CuSn<sub>2</sub>GaO<sub>4</sub> (C2/m), uniaxial strain ∥ [001]: +2% by DFT (PBEsol) => energy relative to the unstrained cell 2.887 meV/atom, uniaxial stress, positive in tension 3.317 GPa